Computed values

Compound	Symmetry	System	Method	Remark	Result
stibnite antimony trisulfide	-	Ca substitutional on Sb (CaSb), 4c site, 6 S neighbors, mean distance 2.84 Å, chemical potentials giving the lowest formation energy: Δμ(Ca) = -4.95 eV, Δμ(Sb) = -0.8 eV (elemental references)	r2SCAN+rVV10 with HSE06 band edges	a lower state may be missing; not checked against measurements	ΔE<sub>f</sub>(q = +1) with the Fermi energy at the VBM 0.04 eV; ΔE<sub>f</sub>(q = -1) with the Fermi energy at the VBM 1.01 eV; formation energy for E<sub>F</sub> in the middle of the band gap 0.09 eV
α-alumina	R-3c	diffusion of interstitial Pd, path: the lowest for long-range travel, charge +2	HSE06	a change of spin could lower the barrier; the supercell may bias an open shell's anisotropy; not checked against measurements	dE_m/dε for in-plane biaxial strain, (001) plane (ε > 0 in tension) -30 meV/%; smallest signed change in migration barrier per unit tensile strain over all orientations, uniaxial stress along [100] -108 meV/%; max. dE_m/dε over orientations (uniaxial stress ∥ [100], tensile ε > 0) 69 meV/%
α-quartz SiO2(10-10) with 7.6 vicinal silanols per nm²	-	ordered monolayer of the silanetriol C12H28O3Si (O-H* + R-Si(OH)3 → O-Si(OH)2R* + H2O, R = dodecyl), 3.82 × 10¹⁴ molecules/cm², 1 per cell	r2SCAN+rVV10 on rev-vdW-DF2 geometries	not checked against measurements; the silanes aren't cross-linked	energy change per molecule on reaction of the gas with the uncoated surface (negative if energy is released) -1.61 eV
cubic copper(I) iodide	F-43m	under [100] uniaxial tensile stress	RPBE	past the first instability in r2SCAN	σ<sub>true</sub> (tension, ε = 45%) 10.1 GPa; σ<sub>true</sub> (tension, ε = 47.5%) 10.3 GPa; σ<sub>true</sub> (tension, ε = 50%) 10.5 GPa; σ<sub>true</sub> (tension, ε = 52.5%) 10.7 GPa; σ<sub>true</sub> (tension, ε = 55%) 10.8 GPa; σ<sub>true</sub> (tension, ε = 57.5%) 10.9 GPa
cubic Al<sub>3</sub>GaP<sub>4</sub>	P-43m	Mn interstitial (Mn<sub>i</sub>), ordered alloy	r2SCAN with HSE06 band edges	a lower state may be missing; such peaks were too low in GaN	PL peak position for radiative hole capture by the +1 charge state 1.19 eV
HfF<sub>4</sub> (-111) surface	-	reaction Hf(Me2amd)* + 3 F* → Hf vacancy + HfF3(Me2amd)(g) (Me2amd = N,N'-dimethylacetamidinate) at a top Hf atom (originally bonded to 6 F), periodic surface cell, 1.78 nm² in area	r2SCAN+rVV10	not checked against measurements	desorption energy (E<sub>des</sub>) of the etch product 3.74 eV
orthorhombic dimolybdenum carbide	Pbcn	vacancy-mediated migration of Cd, Mo-site substitution plus Mo vacancy, a < c < b cell convention	RPBE on r2SCAN geometries	not checked against measurements; activation energies built on it missed their lab check	3D migration barrier 3.11 eV; peak energy of the highest impurity–vacancy exchange step, measured from the most strongly bound impurity–vacancy pair 1.10 eV
gaseous AlCl3	-	name: aluminium trichloride	binary-encounter-Bethe (BEB) theory on G0W0 levels//ωB97X-D3(BJ)	not checked against measurements	total EI cross section (200 eV) 8.95 Å²; total EI cross section (500 eV) 5.07 Å²; total EI cross section (1000 eV) 3.03 Å²
tetragonal Ta<sub>4</sub>N<sub>3</sub>	I4/mmm	diffusion of interstitial W, rock-salt (B1) derivative with ordered vacancies	r2SCAN	not checked against measurements; the ideal crystal is unstable in this method	E<sub>m</sub> in the (001) plane 2.45 eV; 3D migration barrier 2.70 eV; formation energy of the highest transition state for W migration, referenced to bulk W 11.68 eV
first intermediate in the aqueous cleavage of the Si-N bond of Si(NH2)3-N(SiH3)2 (a cluster model of silicon nitride) by water (helped by acetic acid)	-	3 further explicit waters, etchant at 1 mol/L, associative path; at this point: adduct	ωB97M-V/SMD//B3LYP-D4	-	Wiberg bond order between the central Si and the leaving N 0.68; intrinsic atomic orbital partial charge on the central silicon atom 1.70 e; leaving-nitrogen IAO charge -1.33 e; WBI(Si–O, new bond) 0.43
hydroxylated monoclinic HfO2(-111), with 2.3 terminal OH and 2.3 bridging OH per nm²	-	reaction O-ZnEt* + H2O → O-Zn(OH)* + C2H6 (co-reactant's ligand exchange; following O-H* + ZnEt2 → O-ZnEt* + C2H6; the grafted Zn is bonded to one O and one OH of the surface), 1.31 nm² cell	r2SCAN+rVV10	-	d(H–C) at the TS (bond formed) 1.40 Å; d(Zn–O) at the TS (bond formed) 2.54 Å; transition-state interatomic distance of the O–H bond broken in the reaction 1.27 Å; transition-state interatomic distance of the Zn–C bond broken in the reaction 2.08 Å; lower bound on the imaginary frequency of the transition state 1148 1/cm
monoclinic gallium oxide	-	Li substitutional on Ga (LiGa), charge -1, spin 1/2, on the Ga site with 4 O at a mean 1.84 Å, about Cs symmetry, nucleus: Ga with 4 O at 1.78 to 1.88 Å, 3.48 Å from the atom with the most spin, mean of 2 alike	DD-PBE0 on HSE06 geometries	the sign means little, as η is near 1	⁶⁹Ga quadrupolar coupling constant C<sub>Q</sub> 23.4 MHz
lone S adatom on bare wurtzite ZnO(10-10)	-	-	HSE06//r2SCAN+rVV10	the same calculation in r2SCAN+rVV10 missed its lab check on barriers; assumes that the spin changes freely along the path	adatom migration barrier for hopping in the most favorable direction 1.731 eV; hopping barrier in the direction with the second-lowest diffusion barrier 1.965 eV
transition state of the gas-phase protolysis RhCp(CO)2 + CH3CH2OH → Rh(CH3CH2O)(CO)2 + CpH	-	singlet-state reaction	ωB97X-D3(BJ)	-	magnitude of the imaginary vibrational frequency 729 1/cm; overall charge on the first reactant's atoms by Hirshfeld (stockholder) partitioning 0.13 e
Al(C2H5)3 adsorbed on Al-terminated RuAl(100) precovered with 1.9 chd per nm²	-	1.61 nm² cell, chd: 1,3-cyclohexadiene	rev-vdW-DF2	-	nearest-neighbor distance from adsorbate Al to surface Al 2.60 Å; shortest Al–Ru bond length between adsorbate and surface 2.72 Å; shortest C–Al bond length between adsorbate and surface 2.23 Å; max. Al-C bond length (adsorbate) 2.18 Å; length of the longest C-C bond within the adsorbed species 1.54 Å
amorphous oxide of In and Ga in the atomic ratio 1:5	-	O atom (neighbours Ga at 1.89 Å (which has 4 O), Ga at 1.92 Å (4 O), Ga at 1.96 Å (4 O); H at 2.20 Å; 1.86 Å from the defect) at an O vacancy holding one H (charge +1; as H on metal; the missing O was bonded to 3 Ga; nearest metals Ga at 1.8 Å, Ga at 1.9 Å, Ga at 2.2 Å, Ga at 3.6 Å and Ga at 3.8 Å)	HSE06 ΔSCF on r2SCAN geometries	not checked against measurements; a learned potential made the glass; without the cell's charged background, about 0.2 eV higher per unit of positive charge	O 1s XPS binding energy shift vs. the mean over O atoms in the defect-free film 0.28 eV
amorphous mixed oxide of indium, gallium and zinc in the atomic proportions 3:2:1	-	O atom (bonded to 2 In and 1 Ga; to 3 In and 1 Ga without the defect; 3.86 Å from the defect) at an O vacancy (charge 0; the missing O was bonded to 3 In; nearest metals In at 1.9 Å, In at 1.9 Å, In at 2.5 Å, In at 3.0 Å and Ga at 3.4 Å)	r2SCAN	such values missed their lab check; a learned potential made the glass	¹⁷O quadrupole coupling constant (C_Q) 5.94 MHz; η (EFG) 0.42
tetragonal (P42/nmc) ZrO2 with Ca on 6.25% of the cation sites and compensating vacancies on 3.12% of the O sites	-	clamped to the polar phase's (001) plane at -2% biaxial strain, in its own lowest orientation, one quasi-random Zr30Ca2O62 cell	r2SCAN+rVV10	this method missed its lab check; the monoclinic phase is strongly distorted	energy relative to the monoclinic film -38.6 meV per formula unit
Al diffusion along the Σ5(310)[001] STGB in fcc Ir	-	-	RPBE	the same calculation in r2SCAN missed its lab check	activation energy Q for diffusion parallel to [001], incl. any defect formation 2.46 eV; activation energy Q for diffusion parallel to [1-30], incl. any defect formation 2.08 eV; activation energy in the easiest direction minus the bulk value -1.78 eV; Q<sub>gb</sub> − Q<sub>v</sub> + E<sub>seg</sub> (minimum over directions, E<sub>seg</sub> < 0 for segregation) -1.96 eV
zinc-blende GaP	F-43m	S on P's site next to a vacancy of Ga, charge -2, atom: S with 3 Ga at 2.35 Å, part of the defect	r2SCAN	-	net Bader charge on S in the ground state -0.81 e
SiH<sub>2</sub>Cl<sub>2</sub>* → SiH<sub>2</sub>Cl* + Cl* on Br-precovered, Si-terminated NbSi<sub>2</sub>(10-12) (6.5 Br/nm²)	-	slab area 1.53 × 10⁻¹⁴ cm² per cell	RPBE//rev-vdW-DF2	not checked against measurements; the surface itself rearranges; an adsorbed state may be short-lived	ΔE<sub>r</sub> (each adsorbed species calculated separately) 1.29 eV
adsorbate-free anatase TiO<sub>2</sub>(101)	-	ordered monolayer of the thiol C11H25NS (R-SH → RS* + H*, R = 11-aminoundecyl, H* on a surface anion), 3.45 × 10¹⁴ molecules/cm², 2 per cell	r2SCAN+rVV10 on rev-vdW-DF2 geometries	not checked against measurements; protons moved, so the layer isn't quite the equation's product	energy change per molecule on reaction of the gas with the uncoated surface (negative if energy is released) -1.75 eV
amorphous oxide of In and Ga in the atomic ratio 2:1	-	O atom (bonded to 3 In and 1 Ga; 3.24 Å from the defect) at an O vacancy holding one H (charge -1; as H on metal; the missing O was bonded to 2 In and 1 Ga; nearest metals Ga at 1.8 Å, In at 2.0 Å, In at 2.4 Å, In at 3.4 Å and In at 3.5 Å)	HSE06 on r2SCAN geometries	such values missed their lab check; a learned potential made the glass; it may ionize in a larger cell; metals trap two of the electrons, and in HSE06 such forms are almost never as stable as charge +1; includes a lasting rearrangement of the glass	¹⁷O quadrupole coupling constant (C_Q) 4.34 MHz
reaction (CH₃)₂NNH₂* → CH₃N(CH₂)NH₂* + H* on Ru(0001) precovered with 1.3 DMPD per nm²	-	1.59 nm² cell, dmpd: 2,4-dimethylpentadienyl	optB88-vdW//rev-vdW-DF2	the same calculation in rev-vdW-DF2 missed its lab check on clean surfaces' barriers	E<sub>a</sub> from the adsorbed reactant 0.77 eV
C-for-Si substitutional defect at the coincidence heterointerface between C54 TiSi<sub>2</sub>(001) and Ta-terminated WC-type TaN(0001)	-	Si-site substitution at 1.5 Å from the interface plane, 1.38 nm² of interface per solute atom, supercell of 7:19 surface unit cells, rotated 4.2°, strain on TaN -1.2% and -1.8%, cell setting with a shortest and c longest	r2SCAN	not checked against measurements; an idealized interface, with no sites tried inside the TaN; the host has moments that may be an artifact	segregation energy from its most stable form, off the lattice sites beside an empty Si site, in bulk TiSi2 (negative if bound) -2.12 eV
second intermediate of Si–Ge bond scission in SiH<sub>2</sub>(OH)–GeH<sub>3</sub> (SiGe cluster model) by HF<sub>2</sub>⁻ plus NH<sub>4</sub>⁺ in aqueous solution	-	3 further explicit waters, etchant at 1 mol/L, its parts already together, associative path; at this point: with the bond broken and a new group on the center	B3LYP-D4/C-PCM	-	r(Si–Ge_leaving) 4.323 Å; Si-F bond length (entering group) 1.637 Å; angle between the newly bound group and the leaving group at the reaction center 98 degrees
rock-salt MgO with 6 Be for Mg in 16 formula units	-	one quasi-random cell, stress-free, space group P1, pseudocubic axes a ≤ b ≤ c, single domain at 0 K and fixed strain	r2SCAN+rVV10 with PBEsol's Born charges and ε∞	this method missed its lab check; the rock-salt cell is probably only metastable; the rock-salt cell is far from its ideal form; r2SCAN+rVV10 misses the rise in permittivity seen in real (Be,Mg)O films	b-axis static k value 15.6; static relative permittivity along the c axis 7.00
SiH<sub>4</sub> adsorbed on Ni-terminated δ-Ni<sub>2</sub>Si(100) (axes b < a < c) precovered with 5.7 Cl per nm²	-	slab area 1.05 × 10⁻¹⁴ cm² per cell	rev-vdW-DF2	-	shortest Si–Ni bond length between adsorbate and surface 2.27 Å; shortest H–Ni bond length between adsorbate and surface 1.55 Å; max. Si-H bond length (adsorbate) 1.73 Å
clean Si(001)-2×1 apart from a top layer of Ge	-	reaction C3H7* → H* + C3H6(g) (β-hydride elimination; the group's β H atom goes to a surface Ge atom that is two bonds from its site) at the two atoms of one dimer (Ge-C3H7 and Ge-H), simulation box cross-sectional area: 2.36 nm2	HSE06-D3(BJ)//r2SCAN+rVV10	not checked against measurements; a spin crossing wasn't calculated; a state with two lone dangling bonds may have a lower, spin-polarized form	activation energy 1.76 eV; E(TS) − E(adsorbed products) 0.57 eV; effective barrier with desorption included (largest climb from any state to a later one along the reaction path) 2.02 eV
otherwise bare InN(10-10)	-	reaction CH3* + H* → CH2* + H2(g) (elimination from an adsorbed fragment; the group's H leaves with the other site's H, and its C atom bonds to that site) at two bonded surface atoms (In-CH3 and N-H), slab model with a 1.61 nm² lateral cell	rev-vdW-DF2//r2SCAN+rVV10	not checked against measurements; other bonds change too	net reaction energy to the desorbed, separated products 1.73 eV; surface reaction energy excluding product desorption 1.67 eV; E<sub>des</sub> of the gaseous product 0.06 eV
hexagonal La2O3	P-3m1	N on O's site next to Y on La's site, charge -1, on the O site with 6 La at 2.73 Å	r2SCAN	such values missed their lab check	O 1s binding-energy shift from the defect-free crystal in the initial-state approximation (average of 2 atoms 2.4 Å from the defect center) -0.17 eV; O 1s binding-energy shift from the defect-free crystal in the initial-state approximation (average of 2 atoms 3.1 Å from the defect center) -0.14 eV; O 1s binding-energy shift from the defect-free crystal in the initial-state approximation (average of 2 atoms 3.3 Å from the defect center) -0.18 eV; ΔE<sub>B</sub>(O 1s) w.r.t. perfect bulk (initial-state approx., 1 atom, 3.5 Å from defect center) -0.17 eV; ΔE<sub>B</sub>(O 1s) w.r.t. perfect bulk (initial-state approx., 1 atom, 3.7 Å from defect center) -0.14 eV; ΔE<sub>B</sub>(O 1s) w.r.t. perfect bulk (initial-state approx., 1 atom, 4.3 Å from defect center) -0.16 eV
amorphous mixed oxide of indium, gallium and zinc in the atomic proportions 2:1:3	-	Ga atom (bonded to 4 O; 3.68 Å from the defect) at an O vacancy holding two H (charge +2; as one H on metal and a hydroxyl; the missing O was bonded to 2 In and 2 Zn; nearest metals In at 2.1 Å, In at 2.2 Å, Zn at 2.6 Å, Zn at 3.1 Å and Zn at 3.2 Å)	LAK on r2SCAN geometries	such values missed their lab check; a learned potential made the glass	C_Q(⁷¹Ga) -9.3 MHz